PET-OMAD-S+D3(BJ) (machine-learned potential) predicts that tetragonal Al3PSb2 in No. 119 (-1% biaxial strain in the (110) plane) has a mean lattice thermal conductivity at 300 K of 20.06 W/(m K), a lattice thermal conductivity across the c axis at 300 K of 22.75 W/(m K) and a mean lattice thermal conductivity at 300 K with a single isotope of each element of 20.29 W/(m K).
DFT-LDA gives triclinic Ba4BiP3O10 in No. 1 (remark: doubtful: it includes the strain energy of another functional's geometry) a formation energy of -2.61 eV/atom.
r²SCAN gives cassiterite (tin dioxide) a theoretical band gap of 1.73 eV. In the lab, it shows a band gap of 3.5 eV (approximate).
HSE predicts that tetragonal RuNiCuAl2 in No. 107 has a theoretical band gap of 0.00 eV.
HSEsol predicts that Fe2Zn2Ge in P-3m1 (remark: without LO-TO splitting) has a highest zone-center phonon frequency of 281 cm-1.
HSE gives hexagonal RbLaO2 in No. 194 (on the lattice of KLaO2) a theoretical band gap of 4.95 eV.
PET-OMat-S (machine-learned potential) gives tetragonal SrCdZn in No. 129 (remark: doubtful: it relaxed to a cell whose proportions differ from the given one's by over 8%) a bulk modulus of 31 GPa.
GGA-PBEsol predicts that trigonal barium nitride hydride (Ba2NH) in No. 164 has a formation energy of -0.62 eV/atom.
r²SCAN+rVV10 gives orthorhombic CoCuPd8 in No. 65 a density of states within about 0.2 eV of the Fermi level of 1.062 states/eV per atom, a spin polarisation near the Fermi level of -41.89 % and a largest spin moment on one atom of 2.349 μB.
r²SCAN+rVV10 predicts that cubic Lu6Al2O in No. 225 has a theoretical band gap of 0.00 eV.
HSE predicts that hexagonal vanadium disilicide (+2.4% uniaxial strain along [11-20]) (remark: without LO-TO splitting) has a highest zone-center phonon frequency of 451 cm-1.
HSE06@PBE predicts that CdCN2 in R-3m (-0.75% uniaxial strain along [1-100]) has a theoretical smallest direct gap of 3.597 eV.
HSE06+BSE gives rhombohedral zinc cyanamide (ZnCN2) in No. 166 (-1.6% biaxial strain in the (11-20) plane) a refractive index at 589 nm with excitons of 2.254.
HSE predicts that orthorhombic CsCoS2 in No. 71 (-3.6% uniaxial strain along [001], other dimensions held) (remark: doubtful) has a theoretical band gap of 1.01 eV.
r²SCAN gives orthorhombic Ni3Pd in No. 69 a density of states within about 0.4 eV of the Fermi level of 1.183 states/eV per atom, a spin polarisation near the Fermi level of -76.26 % and a largest spin moment on one atom of 0.856 μB.
GGA-PBEsol gives BaScSiF in P4/nmm a volume of 24.2 Å³/atom.
r²SCAN predicts that LaPdAs in I41md has a lowest optical phonon at the zone centre (negative if imaginary) of 41.26 cm⁻¹.
r²SCAN predicts that monoclinic CuAu2 in No. 12 (on the lattice of PdAu2) has a density of states within about 0.2 eV of the Fermi level of 0.285 states/eV per atom.
GGA-PBEsol gives trigonal Ga6P5Sb in No. 156 (remark: without LO-TO splitting) a highest zone-center phonon frequency of 371 cm-1.
GGA-PBEsol gives orthorhombic ordered Ba0.75Sr0.25O in No. 65 a lowest optical phonon at the zone centre (negative if imaginary) of 55.64 cm⁻¹.
r²SCAN predicts that tetragonal Ga7PSb6 in No. 119 has a formation energy of -0.24 eV/atom.
r²SCAN+D4 gives orthorhombic gallium telluride (GaTe) in No. 42 (remark: doubtful: it includes the strain energy of another functional's geometry) a formation energy of -0.41 eV/atom. Experimentally, GaTe (C2/m) has a formation enthalpy of -78 kJ/mol (298 K, calorimetry).
DFT-LDA predicts that Ca6ZrS8 in Fm-3m has a volume of 22.6 Å³/atom.
DFT-LDA gives cubic Ca2CdTeO6 in No. 225 (remark: doubtful: it includes the strain energy of another functional's geometry) a formation energy of -2.10 eV/atom.